Calculated properties

Within r2SCAN+D3(BJ)-ATM, a neutral sulfur vacancy (site 4 of 5) in Hf$_{2}$Sn$_{3}$S$_{10}$ (P-3m1) (45-atom cell) is found to have a computed max. energy gap near E$_{F}$ of 0.902 eV and a computed HOMO-LUMO gap of 0.902 eV.